Sc2GeTe4 (space group C2/m)
functional: HSEsol
average volume per atom: 28.7 A^3/atom